First-principles data

Task: estimate the r²SCAN result for CdPbAs2 (P-4m2).
Answer: density ρ 6.497 g cm⁻³, mean nearest-neighbour distance 2.668 angstrom, a 4.403 angstrom, unit-cell parameter c 6.189 angstrom and mean distance between the lead site and the 4 closest atoms 2.740 angstrom

Q: What does r2SCAN+D3(BJ) give for ZrSnPtSe6 (Cm)?
A: The density ρ is 6.690 g cm⁻³, the mean nearest-neighbour distance is 2.587 angstrom, the a is 18.94 angstrom, the b-axis lattice constant is 3.776 angstrom, the unit-cell parameter c is 6.100 angstrom and the angle β between the conventional lattice vectors a and c is 90.55 degrees.